Calculated properties

[r²SCAN] amorphous InGaZnO4 quenched at 270 K/ps, O atom (bonded to 2 In and 2 Zn at 1.94 to 2.59 Å), defect-free quenched configuration #2 (remark: such values missed their lab check; a learned potential made the glass): ¹⁷O quadrupolar coupling constant C_Q = 4.35 MHz, electric field gradient asymmetry parameter = 0.39